formula	space group	functional	result
Ta3Nb3Ir2	Pmm2	r²SCAN	average Bader volume per Ta atom 15.2 Å^3; average Bader volume per Nb atom 14.5 Å^3; average Bader volume per Ir atom 23.5 Å^3
U6Co12Ge4C	Im-3m	r²SCAN	volume 14.4 Å³ per atom